Simulation summary

| crystal | space group | system | theory | remark | result |
|---|---|---|---|---|---|
| single Rh adatom at a B-type step on Rh(111) with Ta in every other edge site | - | - | RPBE | the added element's arrangement is assumed | energy at the step's foot relative to the terrace -1.076 eV |
| P4mm BaTiO3(001) ferroelectric capacitor with MoO2-terminated SrMoO3(001) top and bottom electrodes in short circuit | - | 17 cation planes thick, ending in BaO, cubic perovskite SrMoO3 strained to fit the film, abrupt single-domain model, planes counted from the interface that the polarization points away from | r2SCAN+rVV10 | not checked against measurements | density of states at the Fermi level in cation plane 1 0.014 per eV per cation; density of states at the Fermi level in cation plane 2 0.11 per eV per cation; density of states at the Fermi level in cation plane 3 0.0014 per eV per cation; density of states at the Fermi level in cation plane 4 0.012 per eV per cation; density of states at the Fermi level in cation plane 5 0.00015 per eV per cation; density of states at the Fermi level in cation plane 6 0.0066 per eV per cation |
| In-Ga-Zn oxide (amorphous, 4:2:3 metal atomic ratio) | - | O atom (bonded to 3 In and 1 Zn at 1.88 to 2.45 Å), defect-free, quenched sample 4 | HSE06 on r2SCAN geometries | such values missed their lab check; a learned potential made the glass; the sign means little, as η is near 1 | quadrupole coupling C_Q of ¹⁷O 3.53 MHz |
| amorphous SiO2 with 4.1 Si-CH3 groups/nm² | - | Hf atom (bonded to 4 Br, and to 2 O of the surface) of intact adsorbed HfBr4, coverage 0.69 per nm² | r2SCAN ΔSCF on r2SCAN+rVV10 geometries | not checked against measurements; one small patch, and a learned potential made the glass; less sure for a transition metal in a compound | core-level Hf 4f7/2 binding-energy shift (relative to Hf bonded to 4 Br in gaseous HfBr4) -1.82 eV; initial-state part of the Hf 4f7/2 shift (relative to Hf bonded to 4 Br in gaseous HfBr4) -1.11 eV; final-state (screening) part of the Hf 4f7/2 shift (relative to Hf bonded to 4 Br in gaseous HfBr4) -0.71 eV |
| TiSi2 | Fddd, no. 70 | with a the shortest axis and c the longest | PBEsol | not checked against measurements | Schottky defect formation energy per formula unit (defects far apart) 7.99 eV; antisite pair formation energy (defects far apart) 5.35 eV; Ti Frenkel pair formation energy (defects far apart) 6.62 eV; Si Frenkel pair formation energy (defects far apart) 5.20 eV |
| TiN(111), with a full layer of O in the places of the next N, and H on one O in three, carrying the product of O-H* + MoO2Cl2 → O-MoO2Cl* + HCl | - | reaction MoO2Cl* + H2 → MoHOCl(OH)*, 0.93 nm² cell | rev-vdW-DF2//r2SCAN+rVV10 | not checked against measurements; a structure isn't fully relaxed; the reference surface relaxed to a lower form; the surface rearranged as it relaxed | transition-state energy (relative to the separated reactants) 1.26 eV; reaction energy (from the separated reactants to the adsorbed products) 0.24 eV |
| Ga2O3 in the amorphous state | - | O atom (bonded to 3 Ga; 3.54 Å from the defect) at an O vacancy (charge +2; the missing O was bonded to 3 Ga; nearest metals Ga at 2.0 Å, Ga at 2.1 Å, Ga at 2.7 Å, Ga at 3.0 Å and Ga at 3.0 Å) | r2SCAN | such values missed their lab check; a learned potential made the glass | quadrupole coupling C_Q of ¹⁷O 5.94 MHz; field-gradient asymmetry η 0.48 |
| unsupported (110) nanosheet comprising 16 cationic layers of orthorhombic Pca21-ZrO2 | - | polar axis c, bare | LDA on r2SCAN+rVV10 geometries | not checked against measurements | surface energy (mean of both faces) 1.72 J/m²; energy relative to the bulk monoclinic (P21/c) phase 289.5 meV per cation; energy of the crystal that it was cut from relative to the bulk monoclinic (P21/c) phase 40.1 meV per cation; magnitude of the difference between its faces' vacuum levels 0.02 eV |